First-principles data

formula & space group & theory & K0 [GPa] \\
\hline
Nb3 Zn2 & I4/mmm & PBEsol & 140 \\